Simulation summary

monoclinic IrSbP(010) (P2<sub>1</sub>/c), slab thickness = 9.3 Å / r2SCAN meta-GGA / work function φ: 4.93 eV
hexagonal VNiP (P-62m), substitutional As impurity at the P site (3-fold site), 1 of 9 replaced / r2SCAN meta-GGA / DOS within ~0.4 eV of E<sub>F</sub>: 0.868 states/eV per atom
tetragonal HfMoO<sub>4</sub> (I4<sub>1</sub>/amd), neutral Mo-on-Hf antisite, 24-atom host supercell / HSE06 hybrid DFT / calculated largest eigenvalue gap in the neighborhood of the Fermi level: 2.746 eV / calculated energy separation between the highest filled and lowest empty states: 2.746 eV / total spin moment per cell: 10 Bohr magnetons / highest spin magnetic moment among all atomic sites: 1.467 Bohr magnetons
WMoSSe3 (Pm), sheet, 2 layers / HSE06@PBE / calculated E<sub>gap</sub>: 1.60 eV
Sc3GaO (Pm-3m) / vdW-DF2 / DOS within ~0.4 eV of E<sub>F</sub>: 0.667 states/eV per atom
triclinic Ag<sub>7</sub>Cu<sub>2</sub>(100) (P-1), slab thickness = 4.8 Å / r2SCAN meta-GGA (remark: doubtful: a label or description may not fit the structure that was computed) / E<sub>surf</sub>: 1.18 J/m2
tetragonal Co<sub>4</sub>NiAl<sub>5</sub>(110) (P4/mmm), slab thickness = 6.0 Å / r2SCAN meta-GGA / E<sub>surf</sub>: 2.30 J/m2
monoclinic Ti<sub>10</sub>PdSb<sub>5</sub> (C2), neutral vacancy on the Ti sublattice (6-fold site), 32-atom host supercell / HSE06 hybrid DFT / DOS within ~0.4 eV of E<sub>F</sub>: 0.603 states/eV per atom
Ag6AsPO8 (R3) / HSE06 hybrid DFT (remark: doubtful) / E<sub>f</sub>: -0.96 eV per atom
cubic YbIr<sub>2</sub> (Fd-3m) / r2SCAN meta-GGA (remark: doubtful: two programs disagree under PBEsol) / DOS within ~0.4 eV of E<sub>F</sub>: 0.804 states/eV per atom
Al, (10-11) film, about 11 Å thick, with Cu for the outermost Al / WC / DOS within ~0.2 eV of E<sub>F</sub>: 0.371 states/eV per atom
SbGaTe3 (P-1), neutral Ga-on-Te antisite (site 3 of 3), 30-atom cell / rVV10 / DOS within ~0.4 eV of E<sub>F</sub>: 0.222 states/eV per atom
trigonal ordered Hf<sub>0.5</sub>Ti<sub>1.5</sub>Al (P-3m1) / HSE06 hybrid DFT / E<sub>f</sub>: -0.33 eV per atom
Ni4Pt4Cu (I4/mmm) / SevenNet-l3i5 (machine-learned potential) / Debye temperature from elastic constants: 265.9 K
Sr2BiF2 (I4/mmm), (101) surface, 11.6 Å film / r2SCAN meta-GGA / mean nearest-neighbor separation: 2.602 angstrom / distance between the top and bottom atomic planes of the slab: 10.20 angstrom / shortest nearest-neighbor distance: 2.356 angstrom
P2S3 (Pnma) / rev-vdW-DF2 / electron effective mass: 0.34 m_0
tetragonal ordered ScHf<sub>0.5</sub>Zr<sub>2</sub>Ti<sub>0.5</sub> (P4/mmm) / BEEF-vdW / DOS within ~0.4 eV of E<sub>F</sub>: 1.525 states/eV per atom
triclinic La<sub>3</sub>Rh<sub>2</sub>In<sub>3</sub> (P-1), neutral vacancy on the In sublattice (3-fold site), 32-atom supercell, referenced to the pure elements / r2SCAN meta-GGA / E<sub>f</sub>: 2.21 eV
cubic FeIr<sub>3</sub> (Pm-3m), substitutional Mo impurity at the Fe site, 1 of 8 replaced / AM05 / DOS within ~0.4 eV of E<sub>F</sub>: 1.147 states/eV per atom / near-E<sub>F</sub> spin polarization: 13.27 % / total spin moment per cell: 21.96 Bohr magnetons / highest spin magnetic moment among all atomic sites: 2.782 Bohr magnetons
orthorhombic Li<sub>2</sub>RaGeTe<sub>2</sub>Se<sub>2</sub> (Fmm2) / PET-MAD-S 1.6 (machine-learned potential) / bulk modulus B: 28 GPa
CaLa5 (P4/mmm), Hf substituting for Ca, 1 in 4 / HSE12s / DOS within ~0.4 eV of E<sub>F</sub>: 1.302 states/eV per atom
trigonal Ta<sub>2</sub>TiC<sub>3</sub> (P-3m1), neutral Ti-on-Ta antisite (site 1 of 2), 48-atom supercell, referenced to the pure elements / r2SCAN meta-GGA / E<sub>f</sub>: -1.08 eV
rhombohedral HgZn<sub>6</sub>S<sub>5</sub>Se<sub>2</sub> (R3m), neutral vacancy on the Zn sublattice (site 4 of 6), 42-atom supercell, referenced to the pure elements / DFT (PBEsol) / E<sub>f</sub>: 3.80 eV
millerite (NiS) (R3m), (11-20) face, slab thickness = 18.8 Å / DFT (PBEsol) / DOS within ~0.2 eV of E<sub>F</sub>: 0.451 states/eV per atom